crystal  symmetry  case  functional  E(ε) − E(0) [meV atom⁻¹]  average in-plane stress (σxx + σyy)/2 (tensile > 0) [GPa]
Cu2CdGeTe4  #82  +1.5% biaxial strain in the (110) plane  PET-OMAD-S (machine-learned potential)  3.380  1.263